Calculated properties

Q: What does MGGAC give for ordered HfS₀.₂₅SeTe₀.₇₅ (space group P1)?
A: The DOS near E_F (about ±0.4 eV) is 0.146 states/eV per atom.

Q: What does r2SCAN+SOC give for a gold atom occupying a hafnium lattice site in dihafnium sulfide (Hf₂S) (space group P6₃/mmc) (1 in 16)?
A: The DOS near E_F (about ±0.4 eV) is 0.387 states/eV per atom.